First-principles data

Formula & Case & Method & Remark & Be 1s XPS chemical shift relative to the defect-free host [eV] & Initial-state component of the beryllium 1s XPS chemical shift, referenced to the defect-free host [eV] & Screening contribution to the Be 1s binding-energy shift with respect to the pristine crystal [eV] \\
\hline
wurtzite BeO & interstitial hydrogen, charge -1, atom: Be with 1 H at 1.43 Å and 4 O at 1.68 to 1.85 Å, 1.4 Å from the defect & r2SCAN ΔSCF & such values missed their lab check, which had only other elements & -0.89 & -0.55 & -0.34 \\